Q: What does r2SCAN give for tetragonal RhAgSn4 (I4/mcm)?
A: The reflectance at 450 nm is 62 %, the reflectance at 550 nm is 61 %, the reflectance at 633 nm is 63 % and the reflectance at 650 nm is 64 %.

Q: What does r2SCAN give for Ca2Y2Rh3 (R-3m)?
A: The reflectance at 450 nm is 40 %, the reflectance at 550 nm is 51 %, the reflectance at 633 nm is 58 % and the reflectance at 650 nm is 59 %.

Task: estimate the r2SCAN result for CaZn3 (Pnma).
Answer: reflectance at 450 nm 62 %, reflectance at 550 nm 60 %, reflectance at 633 nm 64 % and reflectance at 650 nm 65 %

Task: estimate the r2SCAN result for Sc2SeS (P63/mmc).
Answer: reflectance at 450 nm 33 %, reflectance at 550 nm 54 %, reflectance at 633 nm 60 % and reflectance at 650 nm 61 %

Task: estimate the r2SCAN result for monoclinic Hf4AlSi4 (C2/m).
Answer: reflectance at 450 nm 47 %, reflectance at 550 nm 49 %, reflectance at 633 nm 52 % and reflectance at 650 nm 53 %

Task: estimate the r2SCAN result for orthorhombic Sr5CaMg6 (Immm).
Answer: reflectance at 450 nm 58 %, reflectance at 550 nm 62 %, reflectance at 633 nm 55 % and reflectance at 650 nm 54 %

Q: What does r²SCAN+rVV10 give for rhombohedral Sn3Sb8 (R-3m)?
A: The reflectance at 450 nm is 84 %, the reflectance at 550 nm is 84 %, the reflectance at 633 nm is 83 % and the reflectance at 650 nm is 82 %.

Q: What does r2SCAN give for hexagonal SrMg3Rh2 (P6/mmm)?
A: The reflectance at 450 nm is 49 %, the reflectance at 550 nm is 52 %, the reflectance at 633 nm is 52 % and the reflectance at 650 nm is 52 %.

Task: estimate the r²SCAN+rVV10 result for tetragonal Ba2RhBiN (P4/mmm).
Answer: reflectance at 450 nm 37 %, reflectance at 550 nm 46 %, reflectance at 633 nm 46 % and reflectance at 650 nm 46 %

Q: What does r2SCAN give for tetragonal MnNi6As (P4/mmm)?
A: The reflectance at 450 nm is 57 %, the reflectance at 550 nm is 66 %, the reflectance at 633 nm is 63 % and the reflectance at 650 nm is 63 %.

Q: What does r2SCAN give for triclinic Ag4Al3 (P-1)?
A: The reflectance at 450 nm is 69 %, the reflectance at 550 nm is 73 %, the reflectance at 633 nm is 74 % and the reflectance at 650 nm is 74 %.

Task: estimate the r2SCAN result for tetragonal Nb5W3 (P4/mmm).
Answer: reflectance at 450 nm 56 %, reflectance at 550 nm 57 %, reflectance at 633 nm 59 % and reflectance at 650 nm 59 %